PbAu₂S₂ (space group P4₁2₁2) | a fit to the RPA's screening (on r2SCAN's bands) | inverse range of the dielectric screening: 1.26 Å⁻¹
Al(N3)3 (space group R-3) | a fit to the RPA's screening (on r2SCAN's bands) | inverse range of the dielectric screening: 1.14 Å⁻¹
zabuyelite (lithium carbonate) (space group C2/c) | a fit to the RPA's screening (on r2SCAN's bands) | inverse range of the dielectric screening: 1.42 Å⁻¹
SrZn₂N₂ (space group P-3m1) | a fit to the RPA's screening (on r2SCAN's bands) | inverse range of the dielectric screening: 1.40 Å⁻¹
Sr₂CaAsN (space group Imma) | a fit to the RPA's screening (on r2SCAN's bands) | inverse range of the dielectric screening: 1.21 Å⁻¹
Cd3BeS4 (space group I-42m) | a fit to the RPA's screening (on r2SCAN's bands) | inverse range of the dielectric screening: 1.26 Å⁻¹
NaBeAs (space group P6₃/mmc) | a fit to the RPA's screening (on r2SCAN's bands) | inverse range of the dielectric screening: 1.14 Å⁻¹
BeCl2 (space group I-43m) | a fit to the RPA's screening (on r2SCAN's bands) | inverse range of the dielectric screening: 1.23 Å⁻¹
elpasolite (dipotassium sodium hexafluoroaluminate) | a fit to the RPA's screening (on r2SCAN's bands) | inverse range of the dielectric screening: 1.52 Å⁻¹
CsLuZn₃Se₅ (space group R3m) | a fit to the RPA's screening (on r2SCAN's bands) | inverse range of the dielectric screening: 1.22 Å⁻¹
Rb₂MgH₄ (space group Pnma) | a fit to the RPA's screening (on r2SCAN's bands) | inverse range of the dielectric screening: 1.14 Å⁻¹
β-gallium(II) sulfide (space group P6₃/mmc) | a fit to the RPA's screening (on r2SCAN's bands) | inverse range of the dielectric screening: 1.24 Å⁻¹
MgSbS₂Br (space group C2/m) | a fit to the RPA's screening (on r2SCAN's bands) | inverse range of the dielectric screening: 1.23 Å⁻¹
Mg2ZnP2 (space group P3m1) | a fit to the RPA's screening (on r2SCAN's bands) | inverse range of the dielectric screening: 1.23 Å⁻¹
Ba₂PBr (space group R-3m) | a fit to the RPA's screening (on r2SCAN's bands) | inverse range of the dielectric screening: 1.16 Å⁻¹
CsZnP (space group P6₃/mmc) | a fit to the RPA's screening (on r2SCAN's bands) | inverse range of the dielectric screening: 1.18 Å⁻¹
Sr₂SiSe₄ (space group Ama2) | a fit to the RPA's screening (on r2SCAN's bands) | inverse range of the dielectric screening: 1.21 Å⁻¹
wurtzite-derived Zn₂PN₃ | a fit to the RPA's screening (on r2SCAN's bands) | inverse range of the dielectric screening: 1.47 Å⁻¹
CsTl4I5 (space group P4/mmm) | a fit to the RPA's screening (on r2SCAN's bands) | inverse range of the dielectric screening: 1.15 Å⁻¹
PbHfO₃ (lead hafnate) (space group R3c) | a fit to the RPA's screening (on r2SCAN's bands) | inverse range of the dielectric screening: 1.39 Å⁻¹
Be₄In₃Al₅S₁₆ (space group R-3m) | a fit to the RPA's screening (on r2SCAN's bands) | inverse range of the dielectric screening: 1.31 Å⁻¹
K₂BaSrAs₂ (space group Pmc2₁) | a fit to the RPA's screening (on r2SCAN's bands) | inverse range of the dielectric screening: 1.12 Å⁻¹
TlAuS₂ (space group P4/mbm) | a fit to the RPA's screening (on r2SCAN's bands) | inverse range of the dielectric screening: 1.22 Å⁻¹
LiLuO₂ (space group I4₁/amd) | a fit to the RPA's screening (on r2SCAN's bands) | inverse range of the dielectric screening: 1.41 Å⁻¹